Simulation summary

Compound  Symmetry  Method  Remark  Mixing enthalpy with respect to R3 Al<sub>2</sub>SnI<sub>6</sub> and R3 Al<sub>2</sub>SnBr<sub>6</sub> [meV atom⁻¹]
Al2SnIBr5  P1  r2SCAN  doubtful: it includes the strain energy of another functional's geometry  -0.996